Calculated properties

[r²SCAN] C16 Zr₂Ni (#140), (111) face, spin polarization neglected: work function = 3.66 eV
[r²SCAN] La4N3H (Cmmm): modulus of rigidity = 53 GPa, Young modulus = 135 GPa